MS2 run on cobalt trichloride [R-3, rhombohedral] finished: calculated band gap = 2.28 eV